Bi2SmO4I [P4/mmm] / PBE / density: 8.11 g/cm³ / energy above competing phases: -61 meV/atom
Ca2Sc2CAs2 [I4/mmm] / r2SCAN / density: 3.76 g/cm³ / cohesive energy: 4.89 eV/atom / states at Fermi level: 0.019 per eV per atom
ThHg2F6 [Ibam] / r2SCAN+rVV10 / density: 8.23 g/cm³ / energy above competing phases: 135 meV/atom / cohesive energy: 4.42 eV/atom
BeNaAs [P213] / r2SCAN / density: 3.10 g/cm³ / energy above competing phases: 156 meV/atom / cohesive energy: 2.96 eV/atom; vs measured: BeNaAs (Ni2In type, P63/mmc): density = 3.16 g/cm³ (directly measured density)
MgBa2F6 [Fm-3m] / r2SCAN / density: 5.16 g/cm³ / energy above competing phases: 64 meV/atom / cohesive energy: 5.24 eV/atom
PtFe6LiN2 [Immm] / r2SCAN / density: 8.44 g/cm³ / energy above competing phases: 52 meV/atom / cohesive energy: 4.67 eV/atom / states at Fermi level: 0.28 per eV per atom
Y2Co3Ir [R-3m] / r2SCAN / density: 9.32 g/cm³ / energy above competing phases: 42 meV/atom / cohesive energy: 5.29 eV/atom / states at Fermi level: 0.45 per eV per atom
FeSiF6 [P-1] / r2SCAN+U / density: 3.59 g/cm³ / energy above competing phases: -34 meV/atom
Cu3Ba4TlO8 [P4/mnc] / r2SCAN / density: 6.68 g/cm³ / energy above competing phases: 52 meV/atom / cohesive energy: 4.59 eV/atom
V2CsOSe2 [P4/mmm] / r2SCAN+rVV10 / density: 5.36 g/cm³ / energy above competing phases: -107 meV/atom / cohesive energy: 4.86 eV/atom / states at Fermi level: 0.25 per eV per atom
IrTaSb [F-43m] / PBE / density: 13.43 g/cm³ / cohesive energy: 6.24 eV/atom / states at Fermi level: 1.69 per eV per atom
RbMn2AlO6 [C2/m] / r2SCAN+rVV10 / density: 3.81 g/cm³ / energy above competing phases: 6 meV/atom / cohesive energy: 5.29 eV/atom
Ca2FeReO6 [P21/c] / PBE / density: 5.93 g/cm³ / energy above competing phases: 15 meV/atom / cohesive energy: 5.67 eV/atom / states at Fermi level: 0.39 per eV per atom
VCr2Te4 [C2/m] / PBE / density: 6.65 g/cm³ / energy above competing phases: 16 meV/atom / cohesive energy: 3.55 eV/atom / states at Fermi level: 0.38 per eV per atom
VClF2 [C2/c] / r2SCAN+U / density: 2.99 g/cm³ / energy above competing phases: 74 meV/atom
FrAs4O6Cl [P6/mmm] / r2SCAN+rVV10 / density: 4.70 g/cm³ / energy above competing phases: -18 meV/atom